First-principles data

rev-vdW-DF2 predicts that SnGe7Se5Te3 (Pm) has a lattice parameter a of 8.836 angstrom, a cell length b of 4.063 angstrom, a length of lattice vector c of 12.29 angstrom, a ρ_calc of 5.658 g cm⁻³, a mean nearest-neighbour distance of 2.659 angstrom and a lattice angle β of the conventional cell of 110.9 degrees.
PBE gives Ga substituting for Pb in PbSi3C4 (P3m1) (1 in 4) a lattice parameter a of 3.206 angstrom, a length of lattice vector c of 10.74 angstrom, an average bond length at the dopant site (4 nearest neighbors) of 2.019 angstrom and a change in cell volume per atom of -3.042 %.